DFT results

a-InGaZnO₄ (low density, 5.53 g/cc), Zn atom (bonded to 3 O; to 4 O without the defect; 1.80 Å from the defect) at an O vacancy (charge +2; the missing O was bonded to 1 In, 1 Ga and 1 Zn; nearest metals Ga at 1.8 Å, Zn at 1.8 Å, In at 2.2 Å, Zn at 2.8 Å and Zn at 3.3 Å) by HSE06 on r2SCAN geometries (remark: such values missed their lab check; a learned potential made the glass) -> ⁶⁷Zn C_Q 56.0 MHz